DFT-r2SCAN run on BaSiO3 (space group P212121), -3.6% biaxial strain in the (100) plane finished: longest distance from Si to its first shell of neighbours = 1.673 Å, strain normal to the (100) plane = 2.315 %
r2SCAN+rVV10 run on Sn3Si5C6Ge2 (space group P3m1, No. 156), +1.6% biaxial strain in the (0001) plane (remark: doubtful: a label or description may not fit the structure that was computed) finished: longest distance from Si to its first shell of neighbours = 2.025 Å